rev-vdW-DF2 run on *MoOCl4 → *MoOCl3 + *Cl on Mo(110) predosed with boron to 23.2 atoms nm⁻², 1.12 nm² cell (remark: this method missed its lab check on clean surfaces' barriers; an adsorbed state may be short-lived) finished: forward barrier Ea,fwd, referenced to the adsorbed reactant = 0.20 eV
DD-r²SCAN run on MgO, Cr-on-Mg substitution, in its lowest form at each charge (remark: the supercell may bias an open shell's anisotropy; not checked against measurements) finished: lowest principal value of the defect elastic dipole, q = +2, Fermi energy at the valence-band maximum (expansion positive) = 0.6 eV, median eigenvalue of Pij for q = +2 and EF = Ev (positive = lattice expansion) = 0.6 eV, highest elastic dipole principal value for the defect with charge +2, Fermi level at the top of the valence band (expansion positive) = 1.2 eV
transition-state theory on HSE06-D3(BJ)//r²SCAN+rVV10 run on SiOCH model surface of methylated a-SiO2 (2.8 Si-CH3/nm², 1.4 OH/nm²), reaction PhSH → SPh* + H* (by S-H scission, opening one of the surface's Si-O bonds; PhSH = benzenethiol), 1.45 nm² cell, gas at 10 Pa (remark: r2SCAN+rVV10 missed its lab check on sticking probabilities; one patch of a glass that a learned potential made; the saddle may be that of another motion; the slab may have a lower form; with estimated vibrations) finished: log10 of the forward rate constant from the adsorbed state (s⁻¹) at 250 °C = -10.0
ωB97X-D3(BJ) run on gaseous IrCp(cod)⁻, doublet, anion of: (1,5-cyclooctadiene)(cyclopentadienyl)iridium (remark: the ion is at best metastable) finished: length of the shortest bond between central Ir and ligand C = 2.095 Å, center-to-ligand d_max(Ir–C) = 2.871 Å, Cp-Ir-cod angle = 176 degrees
PBE0-D3(BJ) run on the gas-phase reaction Al(CH2Ph)Cl2 → AlCl2 + CH2Ph finished: d_reactant(Al-C), leaving ligand = 1.941 Å, Wiberg-Mayer bond order to the leaving group (total) = 0.77, relaxed force constant of the dissociating bond = 235 N/m, Bader fragment charge of the leaving ligand before dissociation = -0.70 e, electronic dissociation energy to unrelaxed fragments = 336 kJ/mol
HSE06 run on monoclinic HfO2 in P21/c, Ag interstitial, in its lowest form at each charge (remark: the supercell may bias an open shell's anisotropy; not checked against measurements) finished: strain derivative of the defect formation energy, dE_f/dε, for biaxial tension in the (001) plane, q = +2, EF at the VBM = -174 meV/%, rate of change of formation energy with axial tensile strain, stress applied along [100] only, charge +2, electron chemical potential at the valence band maximum = -43 meV/%
PBEsol on r²SCAN geometries run on an extra Al atom in amorphous Zr61Ni39, relaxed from the largest voids, mean over sites (remark: not checked against measurements; a learned potential made the glass) finished: dissolution energy relative to bulk Al = -0.52 eV
HSE06 on r²SCAN geometries run on a-InZnO (In:Zn = 5:1), O atom (bonded to 3 In and 1 Zn at 2.10 to 2.46 Å), defect-free, quenched sample 2 (remark: such values missed their lab check; a learned potential made the glass) finished: electric quadrupole coupling constant C_Q of the O-17 nucleus = 2.63 MHz
DD-PBE0 run on interstitial O in amorphous InGaZnO4, at a site where it rests at charge 0 as a peroxide ion, with O bonded to In at 2.15 Å, Ga at 2.20 Å, In at 2.30 Å, and O bonded to Ga at 1.95 Å, Zn at 2.13 Å (remark: a learned potential made the glass; not checked against measurements, and a related check on crystals missed; one site in one model; includes a lasting rearrangement of the glass) finished: transition level ε(0/-2) measured down from the CBM = 1.09 eV, transition level ε(0/-2) measured from the VBM = 2.26 eV
HSE06-D3(BJ)//r²SCAN+rVV10 run on clean (110) surface of GaP, reaction InCl(g) → InCl* (adsorption of a growth species), 1.25 nm² cell (remark: its k-points omit Γ, so the gap may be too wide) finished: theoretical gap of the thin slab with its surface states (before adsorption) = 2.34 eV, highest occupied level of the slab (before adsorption, relative to vacuum) = -6.03 eV, lowest unoccupied level of the slab (before adsorption, relative to vacuum) = -3.69 eV, theoretical gap of the thin slab with its surface states (with the molecule adsorbed) = 2.33 eV, highest occupied level of the slab (with the molecule adsorbed, relative to vacuum) = -6.47 eV, lowest unoccupied level of the slab (with the molecule adsorbed, relative to vacuum) = -4.14 eV
r2SCAN run on Mn at the Σ7 (111) twist grain boundary in fcc Cu, 0.86 solute atoms per nm² (remark: this method missed its lab check) finished: segregation energy at the most stable site, relative to the most stable site in bulk Cu (negative = bound) = -0.06 eV
ωB97M-V//ωB97X-D3(BJ) run on ligand-exchange pathway from PtCl2(CO)2 + AlH3 to PtHCl(CO)2 + AlH2Cl in the gas phase (remark: not checked against measurements) finished: reaction enthalpy ΔHr (298 K) = -144.9 kJ/mol, Gibbs free energy of the products relative to the reactants at 100 °C and 1 bar = -155.3 kJ/mol, Gibbs free energy of the products relative to the reactants at 200 °C and 1 bar = -158.1 kJ/mol, Gibbs free energy of the products relative to the reactants at 300 °C and 1 bar = -160.9 kJ/mol, Gibbs free energy of the products relative to the reactants at 400 °C and 1 bar = -163.7 kJ/mol
r²SCAN ΔSCF on r²SCAN+rVV10 geometries run on bare Co(0001) surface, C atom (in C4H10Al; bonded to 2 H, C and Al; C-C 1.53 Å, C-Al 1.98 Å) of reacted AlEt3 (split into C4H10Al (on Co) and C2H5 (on Co)), coverage 1.19 per nm² (remark: its lab check passed, but had no case like this; other products may be lower; the hole is probably overscreened in this small cell) finished: C 1s XPS peak position on a Fermi-referenced binding-energy scale calibrated with one measured line = 283.51 eV
r²SCAN + Boltzmann transport with a constant mean free path run on NaAuSn in Pnma, r2SCAN structure, axes b < a < c (remark: this method missed its lab check; the bands' parts of the mean Hall coefficient nearly cancel, so unequal scattering could change even its sign) finished: Hall carrier concentration nH at 295 K (from the magnitude of the mean RH) = 2.71 ×10²² cm⁻³, Hall mobility μH at 295 K per nanometer of mean free path = 0.918 cm²/Vs
r2SCAN run on a-InZnO (In:Zn = 1:3), Zn atom (bonded to 4 O; 2.25 Å from the defect) at interstitial H (charge +1; as a hydroxyl; nearest metals Zn at 2.3 Å, Zn at 2.4 Å, Zn at 2.4 Å, Zn at 2.6 Å and Zn at 2.6 Å) (remark: not checked against measurements; a learned potential made the glass; without the cell's charged background, about 0.2 eV higher per unit of positive charge; with the core hole its sign may differ) finished: initial-state Zn 1s core-level binding energy shift relative to the Zn average in the defect-free film = 0.07 eV, ΔEB(Zn 1s, initial state) with respect to the same site in the defect-free cell = 0.28 eV
harmonic transition-state theory on rev-vdW-DF2 run on reaction H2O* + Cl* → HCl* + OH* on Ru/Si-terminated CsCl-type RuSi(110) (remark: this method missed its lab check on barriers) finished: log10 of the forward rate constant in site⁻¹ s⁻¹ at 200 °C and unit coverages = 7.9, log10 of the forward rate constant in site⁻¹ s⁻¹ at 300 °C and unit coverages = 8.8, log10 of the forward rate constant in site⁻¹ s⁻¹ at 400 °C and unit coverages = 9.5, log10 of the reverse rate constant in s⁻¹ at 300 °C, per site at unit coverages = 12.8
a mean-field microkinetic model on RPBE//rev-vdW-DF2 (worse than guessing on published processes) run on thermal ALD of Ir on Ir(111) from IrH(PF3)4, then (CH3)2NNH2, doses: 10 Pa for 2 s then 100 Pa for 10 s, with 5 s purges (remark: this model missed its lab check; no growth of Ir, with solid C favoured; that may be false, as this functional puts deposition too far uphill) finished: net growth per cycle (GPC) of Ir at 100 °C = 0.00 atoms/nm², net growth per cycle (GPC) of Ir at 200 °C = 0.00 atoms/nm²
scalar-relativistic Hartree-Fock run on isolated neutral H–Au diatomic system, lowest electronic state found, classical scattering by the repulsive part of the potential, by centre-of-mass energy (remark: not checked against measurements) finished: transport cross section at 100 eV = 1.18 Å², transport cross section at 300 eV = 0.599 Å², transport cross section at 1000 eV = 0.235 Å², transport cross section at 3000 eV = 0.0867 Å²
HSE06 on r²SCAN+rVV10 geometries run on slab model of the orthorhombic Pca21 ZrO2 (001) surface (free-standing, 6 cation layers), polar axis c, with 1 × (O replaced by 2 F) on each face per 27 Å² cell, faces named by its polarization as cut (remark: not checked against measurements; the film left that phase as it relaxed, and what it became depends on the search) finished: excess energy normalised to surface area, averaged over both sides, taking the crystal and free HF and H2O at 0 K as zero = -0.304 J/m2, relative energy ΔE with the bulk m-phase (P21/c) and isolated HF and H2O at 0 K as reference states = -21.7 meV per cation, difference in vacuum energy level, positively poled face minus negatively poled face = 0.00 eV
r2SCAN run on polar orthorhombic (Pca21) Hf0.5Zr0.5O2, clamped to the polar phase's (001) plane at -2% biaxial strain, in its own lowest orientation, one quasi-random Hf16Zr16O64 cell (remark: not checked against measurements) finished: film energy relative to the polar orthorhombic phase (Pca2_1) film = -22.2 meV per formula unit
B2GP-PLYP-D3(BJ)//ωB97X-D3(BJ) run on the gas-phase dissociation CF3OCF=CF2 → CF3OCFCF + F, parent molecule: perfluoro(methyl vinyl ether) (remark: not checked against measurements) finished: BDE at 0 K = 5.41 eV
HSE06+rVV10 on r²SCAN+rVV10 geometries run on one potassium atom on an unsupported 1H-phase WSe2 monolayer with one selenium vacancy on the upper side (remark: the same calculation in r2SCAN+rVV10 missed its lab check) finished: binding energy at the most stable site, relative to the free atom (positive = bound) = 2.45 eV, penetration transition-state energy vs. free atom = 6.03 eV, energy of the lowest-energy site referenced to the adatom on the pristine sheet = -1.31 eV, saddle-point energy for permeation through the sheet, relative to an adatom on the pristine sheet = 7.18 eV
HSE06 on r²SCAN geometries run on amorphous In-Ga-Zn oxide (In:Ga:Zn = 1:1:4), Ga atom (bonded to 4 O; 2.49 Å from the defect) at interstitial H (charge -1; as a hydroxyl; nearest metals Ga at 2.5 Å, Zn at 2.7 Å, In at 2.8 Å, Ga at 3.4 Å and Zn at 3.6 Å) (remark: such values missed their lab check; a learned potential made the glass; metals trap two of the electrons, and in HSE06 such forms are almost never as stable as charge +1; includes a lasting rearrangement of the glass) finished: ⁷¹Ga C_Q = 26.2 MHz
ωB97M-V//ωB97X-D3(BJ) run on gas-phase dissociation ZnEt2(NH3)⁺ → ZnEt(NH3)⁺ + C2H5 (remark: not checked against measurements) finished: energy of dissociation at 0 K = 0.60 eV